Within HSE06 hybrid DFT, NiPdGe2 (space group Pmn21) (remark: doubtful: it includes the strain energy of another functional's geometry) is found to have an enthalpy of mixing ΔH_mix from the Pnma end members NiGe and PdGe of 42.87 meV/atom.